Relaxed structures from a DFT study of the etch step (*N)2(*NH)SiF + HF(g) → (*N)2SiF2···*NH2 (HF adding across the Si-N back bond (to *NH); biaxially strained by -2%) on β-Si3N4(0001) with 6.0 NH2 and 6.0 NH per nm²

They can include metastable forms, forms that only their symmetry keeps from distorting, and reference structures, such as a clean host or a free molecule. Many lattices were held, and may come from another functional. Learned potentials proposed many of the starting structures, and made any amorphous part.

A slab (2 F, 44 H, 68 N and 45 Si atoms), relaxed in r2SCAN+rVV10 with the first 60 atoms held:
159
Lattice="12.895 0 0 -6.4475 11.1674 0 0 0 25" pbc="T T F"
H 10.689 0.957 6
H 6.722 1.333 6
H 1.932 1.432 6
H 4.241 4.679 6
H 0.274 5.056 6
H 8.379 5.155 6
H -2.206 8.402 6
H 6.722 8.778 6
H 1.932 8.877 6
H 4.455 1.829 6.36
H -0.644 2.672 6.36
H 9.083 2.945 6.359
H -1.992 5.551 6.36
H 5.803 6.394 6.36
H 2.636 6.667 6.359
H 4.455 9.273 6.36
H -0.644 10.117 6.36
H -3.812 10.39 6.359
N 8.597 0 7.197
Si 10.277 0.208 7.197
Si 7.576 1.351 7.197
Si 1.489 2.163 7.197
N -0.199 2.344 7.197
N 4.517 2.378 7.197
N 8.577 2.723 7.197
N 2.149 3.722 7.197
Si 3.829 3.931 7.197
Si 1.129 5.074 7.197
Si 7.937 5.886 7.197
N -1.931 6.1 7.197
N 6.248 6.067 7.197
N 2.13 6.446 7.197
N -4.298 7.445 7.197
Si -2.618 7.653 7.197
Si 7.576 8.796 7.197
Si 1.489 9.608 7.197
N -0.199 9.789 7.197
N 4.517 9.822 7.197
N -4.318 10.168 7.197
N 4.298 0 8.649
N 10.765 1 8.649
N 1.931 1.345 8.649
N 6.647 1.378 8.649
Si 4.958 1.559 8.649
Si -1.129 2.372 8.649
Si 9.066 3.514 8.649
N -2.149 3.723 8.649
N 4.318 4.722 8.649
N 0.199 5.101 8.649
N 8.378 5.067 8.649
Si -1.489 5.282 8.649
Si 5.319 6.094 8.649
Si 2.618 7.237 8.649
N 4.298 7.445 8.649
N -2.13 8.444 8.649
N 1.931 8.79 8.649
N 6.647 8.823 8.649
Si 4.958 9.004 8.649
Si -1.129 9.816 8.649
Si -3.829 10.959 8.649
N 8.599 0.003 10.132
Si 10.29 0.212 10.117
Si 7.571 1.366 10.117
Si 1.482 2.16 10.103
N -0.222 2.34 10.11
N 4.531 2.36 10.106
N 8.586 2.749 10.11
N 2.148 3.727 10.13
Si 3.845 3.932 10.122
Si 1.121 5.089 10.118
Si 7.93 5.869 10.12
N -1.912 6.079 10.111
N 6.228 6.058 10.105
N 2.131 6.469 10.105
N -4.296 7.442 10.141
Si -2.6 7.648 10.119
Si 7.574 8.803 10.102
Si 1.484 9.598 10.121
N -0.221 9.781 10.104
N 4.535 9.812 10.101
N -4.314 10.187 10.103
N 10.778 0.962 11.593
N 1.917 1.363 11.564
N 6.671 1.387 11.584
Si 4.973 1.565 11.574
Si -1.121 2.348 11.59
Si 9.053 3.521 11.588
N 4.32 4.685 11.596
N 0.229 5.12 11.594
N 8.359 5.087 11.597
Si -1.471 5.29 11.587
Si 5.312 6.073 11.571
Si 2.6 7.252 11.571
N 4.294 7.443 11.627
N -2.134 8.416 11.591
N 1.907 8.81 11.593
N 6.665 8.83 11.569
Si 4.959 9.006 11.562
Si -1.127 9.799 11.575
Si -3.841 10.969 11.568
N -2.143 3.718 11.684
N -2.15 11.164 11.658
Si 1.525 2.172 13.021
N -0.157 2.334 13.006
N 4.494 2.386 12.981
N 8.562 2.694 12.993
N -1.952 6.122 12.993
N 6.278 6.126 12.968
N 2.148 6.415 12.98
Si 7.582 8.78 13.006
N -0.185 9.792 12.984
N 4.508 9.825 12.985
N -4.342 10.151 12.974
Si 10.286 0.22 13.078
Si 7.549 1.33 13.076
Si 3.85 3.948 13.108
Si 1.115 5.079 13.083
Si 7.944 5.865 13.086
Si -2.596 7.689 13.09
Si 1.492 9.584 13.102
N 2.154 3.73 13.222
N 2.157 11.157 13.218
N -4.296 7.447 13.278
H 4.281 1.749 13.739
H 9.322 2.661 13.672
H -0.498 3.031 13.67
H -2.34 5.476 13.68
H 2.778 6.637 13.745
H 4.251 9.147 13.702
H -3.649 10.219 13.716
H -0.556 10.446 13.671
H 5.748 6.496 13.757
F 1.998 1.331 14.306
N 10.707 1.096 14.502
N 6.579 1.237 14.501
N 0.146 4.993 14.507
N 8.477 5.052 14.51
N -2.178 8.57 14.516
N 6.61 8.942 14.54
N 4.411 4.582 14.597
N 1.78 8.803 14.604
H 6.236 9.891 14.575
H 11.668 1.329 14.698
H 8.179 4.101 14.673
H 5.422 4.601 14.662
H -0.503 5.738 14.714
H 1.314 7.907 14.688
H 5.682 8.258 14.736
H -1.205 8.77 14.699
H 6.014 2.018 14.8
F 4.597 7.605 14.909
H 4.084 5.474 14.952
H 2.722 8.682 14.966
H 7.034 0.782 15.281
H 10.197 0.821 15.331
H 0.659 4.695 15.327
H -2.64 8.225 15.348
H 7.261 8.831 15.316
H 8.432 5.61 15.353

A slab (2 F, 44 H, 68 N and 45 Si atoms), relaxed in r2SCAN+rVV10 with the first 60 atoms held:
159
Lattice="12.895 0 0 -6.4475 11.1674 0 0 0 25" pbc="T T F"
H 10.689 0.957 6
H 6.722 1.333 6
H 1.932 1.432 6
H 4.241 4.679 6
H 0.274 5.056 6
H 8.379 5.155 6
H -2.206 8.402 6
H 6.722 8.778 6
H 1.932 8.877 6
H 4.455 1.829 6.36
H -0.644 2.672 6.36
H 9.083 2.945 6.359
H -1.992 5.551 6.36
H 5.803 6.394 6.36
H 2.636 6.667 6.359
H 4.455 9.273 6.36
H -0.644 10.117 6.36
H -3.812 10.39 6.359
N 8.597 0 7.197
Si 10.277 0.208 7.197
Si 7.576 1.351 7.197
Si 1.489 2.163 7.197
N -0.199 2.344 7.197
N 4.517 2.378 7.197
N 8.577 2.723 7.197
N 2.149 3.722 7.197
Si 3.829 3.931 7.197
Si 1.129 5.074 7.197
Si 7.937 5.886 7.197
N -1.931 6.1 7.197
N 6.248 6.067 7.197
N 2.13 6.446 7.197
N -4.298 7.445 7.197
Si -2.618 7.653 7.197
Si 7.576 8.796 7.197
Si 1.489 9.608 7.197
N -0.199 9.789 7.197
N 4.517 9.822 7.197
N -4.318 10.168 7.197
N 4.298 0 8.649
N 10.765 1 8.649
N 1.931 1.345 8.649
N 6.647 1.378 8.649
Si 4.958 1.559 8.649
Si -1.129 2.372 8.649
Si 9.066 3.514 8.649
N -2.149 3.723 8.649
N 4.318 4.722 8.649
N 0.199 5.101 8.649
N 8.378 5.067 8.649
Si -1.489 5.282 8.649
Si 5.319 6.094 8.649
Si 2.618 7.237 8.649
N 4.298 7.445 8.649
N -2.13 8.444 8.649
N 1.931 8.79 8.649
N 6.647 8.823 8.649
Si 4.958 9.004 8.649
Si -1.129 9.816 8.649
Si -3.829 10.959 8.649
N 8.596 0.001 10.134
Si 10.29 0.207 10.117
Si 7.568 1.365 10.123
Si 1.483 2.158 10.105
N -0.22 2.339 10.106
N 4.535 2.364 10.106
N 8.584 2.747 10.105
N 2.149 3.728 10.134
Si 3.845 3.93 10.118
Si 1.123 5.091 10.116
Si 7.926 5.872 10.117
N -1.915 6.086 10.104
N 6.223 6.058 10.109
N 2.137 6.47 10.108
N 8.595 7.443 10.137
Si -2.609 7.651 10.108
Si 7.565 8.805 10.118
Si 1.485 9.598 10.116
N -0.219 9.782 10.102
N 4.533 9.805 10.106
N -4.313 10.186 10.108
N 4.3 0.003 11.643
N 10.763 0.972 11.585
N 1.922 1.366 11.566
N 6.674 1.4 11.597
Si 4.976 1.57 11.579
Si -1.127 2.348 11.58
Si 9.056 3.523 11.574
N 4.318 4.689 11.594
N 0.22 5.123 11.586
N 8.359 5.085 11.588
Si -1.477 5.29 11.573
Si 5.316 6.077 11.583
Si 2.599 7.247 11.583
N -2.136 8.428 11.576
N 1.899 8.803 11.588
N 6.669 8.821 11.587
Si 4.97 9.014 11.581
Si -1.126 9.811 11.566
Si -3.84 10.965 11.575
N -2.142 3.722 11.665
N 4.294 7.445 11.671
Si 1.51 2.172 13.017
N -0.167 2.331 12.992
N 4.46 2.38 12.984
N 8.578 2.713 12.983
N -1.961 6.124 12.979
N 6.272 6.073 12.992
N 2.112 6.427 12.996
Si -2.637 7.677 13.032
N -0.183 9.79 12.983
N 4.499 9.851 12.984
N -4.338 10.152 12.98
Si 10.275 0.242 13.078
Si 7.557 1.366 13.104
Si 3.834 3.952 13.083
Si 1.091 5.075 13.077
Si 7.952 5.862 13.078
Si 7.537 8.809 13.086
Si 1.505 9.595 13.076
N 8.585 0.003 13.226
N 2.141 3.732 13.237
N 8.586 7.455 13.258
H -2.381 5.477 13.649
H 4.252 1.731 13.738
H 9.331 2.697 13.669
H -0.529 2.997 13.674
H 2.873 6.397 13.674
H 5.913 6.743 13.672
H 4.121 9.206 13.677
H -0.621 10.365 13.698
H -3.906 10.522 13.82
F 1.966 1.346 14.316
N 10.683 1.133 14.495
N 4.256 4.832 14.507
N 0.106 4.962 14.49
N 8.521 5.063 14.503
N -2.064 8.448 14.539
N 6.564 8.729 14.51
N 2.05 8.795 14.504
N 6.734 1.515 14.602
H -1.055 8.332 14.622
H 6.12 2.318 14.654
H 8.212 4.117 14.685
H 5.231 5.024 14.686
H -0.566 5.682 14.702
H 1.759 7.85 14.702
H 5.948 9.508 14.698
H 11.649 1.27 14.75
H -2.173 9.816 14.805
H 6.236 0.732 15.008
F -2.13 10.853 15.007
H 10.095 0.943 15.295
H 3.786 4.492 15.338
H 0.589 4.63 15.314
H 8.439 5.636 15.334
H -2.506 7.959 15.315
H 7.096 8.485 15.335
H 2.063 9.378 15.33

A slab (1 F, 43 H, 68 N and 45 Si atoms), relaxed in r2SCAN+rVV10 with the first 60 atoms held:
157
Lattice="12.895 0 0 -6.4475 11.1674 0 0 0 25" pbc="T T F"
H 10.689 0.957 6
H 6.722 1.333 6
H 1.932 1.432 6
H 4.241 4.679 6
H 0.274 5.056 6
H 8.379 5.155 6
H -2.206 8.402 6
H 6.722 8.778 6
H 1.932 8.877 6
H 4.455 1.829 6.36
H -0.644 2.672 6.36
H 9.083 2.945 6.359
H -1.992 5.551 6.36
H 5.803 6.394 6.36
H 2.636 6.667 6.359
H 4.455 9.273 6.36
H -0.644 10.117 6.36
H -3.812 10.39 6.359
N 8.597 0 7.197
Si 10.277 0.208 7.197
Si 7.576 1.351 7.197
Si 1.489 2.163 7.197
N -0.199 2.344 7.197
N 4.517 2.378 7.197
N 8.577 2.723 7.197
N 2.149 3.722 7.197
Si 3.829 3.931 7.197
Si 1.129 5.074 7.197
Si 7.937 5.886 7.197
N -1.931 6.1 7.197
N 6.248 6.067 7.197
N 2.13 6.446 7.197
N -4.298 7.445 7.197
Si -2.618 7.653 7.197
Si 7.576 8.796 7.197
Si 1.489 9.608 7.197
N -0.199 9.789 7.197
N 4.517 9.822 7.197
N -4.318 10.168 7.197
N 4.298 0 8.649
N 10.765 1 8.649
N 1.931 1.345 8.649
N 6.647 1.378 8.649
Si 4.958 1.559 8.649
Si -1.129 2.372 8.649
Si 9.066 3.514 8.649
N -2.149 3.723 8.649
N 4.318 4.722 8.649
N 0.199 5.101 8.649
N 8.378 5.067 8.649
Si -1.489 5.282 8.649
Si 5.319 6.094 8.649
Si 2.618 7.237 8.649
N 4.298 7.445 8.649
N -2.13 8.444 8.649
N 1.931 8.79 8.649
N 6.647 8.823 8.649
Si 4.958 9.004 8.649
Si -1.129 9.816 8.649
Si -3.829 10.959 8.649
N 8.597 0.001 10.139
Si 10.291 0.208 10.117
Si 7.57 1.365 10.117
Si 1.484 2.158 10.103
N -0.22 2.338 10.108
N 4.532 2.363 10.106
N 8.587 2.745 10.106
N 2.149 3.728 10.133
Si 3.843 3.932 10.116
Si 1.121 5.09 10.116
Si 7.93 5.873 10.117
N -1.915 6.083 10.105
N 6.226 6.058 10.106
N 2.136 6.469 10.106
N -4.298 7.443 10.135
Si -2.605 7.652 10.117
Si 7.569 8.804 10.117
Si 1.481 9.597 10.117
N -0.222 9.786 10.106
N 4.532 9.806 10.105
N -4.314 10.188 10.105
N 10.767 0.973 11.588
N 1.927 1.367 11.563
N 6.667 1.394 11.586
Si 4.967 1.566 11.575
Si -1.122 2.351 11.585
Si 9.057 3.52 11.579
N 4.318 4.694 11.588
N 0.22 5.115 11.585
N 8.36 5.079 11.585
Si -1.48 5.295 11.581
Si 5.323 6.078 11.58
Si 2.603 7.245 11.579
N -2.134 8.422 11.584
N 1.907 8.804 11.586
N 6.667 8.825 11.582
Si 4.97 9.012 11.576
Si -1.128 9.801 11.579
Si -3.847 10.96 11.577
N 4.296 0 11.67
N -2.141 3.72 11.678
N 4.298 7.443 11.667
Si 1.519 2.166 13.018
N -0.16 2.327 13.001
N 4.486 2.4 12.982
N 8.57 2.696 12.985
N -1.952 6.133 12.983
N 6.276 6.065 12.989
N 2.117 6.424 12.988
N -0.17 9.794 12.984
N 4.498 9.845 12.982
N -4.363 10.159 12.979
Si 10.285 0.236 13.076
Si 7.547 1.345 13.072
Si 3.836 3.966 13.077
Si 1.093 5.076 13.074
Si 7.962 5.867 13.073
Si -2.617 7.695 13.077
Si 7.537 8.795 13.077
Si 1.511 9.587 13.075
N 2.146 3.73 13.235
N 8.591 7.451 13.246
N 8.595 0.001 13.25
H 4.23 1.754 13.72
H 9.329 2.673 13.666
H -0.51 3.012 13.672
H -2.345 5.487 13.668
H 2.872 6.407 13.673
H 5.922 6.743 13.665
H 4.123 9.197 13.673
H -3.712 10.274 13.75
H -0.551 10.433 13.679
F 2.011 1.349 14.313
N 10.706 1.124 14.5
N 6.568 1.289 14.503
N 4.253 4.843 14.504
N 0.113 4.977 14.492
N 8.527 5.055 14.494
N -2.183 8.57 14.502
N 6.552 8.702 14.497
N 2.065 8.778 14.5
H 11.683 1.276 14.704
H 6.001 2.096 14.72
H 8.195 4.121 14.68
H 5.224 5.043 14.689
H -0.532 5.726 14.695
H 1.727 7.848 14.696
H -1.205 8.714 14.706
H 5.954 9.492 14.694
H 10.201 0.819 15.323
H 7.09 0.99 15.317
H 3.763 4.529 15.332
H 0.61 4.668 15.317
H 8.502 5.634 15.323
H -2.699 8.293 15.326
H 7.087 8.446 15.318
H 2.06 9.361 15.327
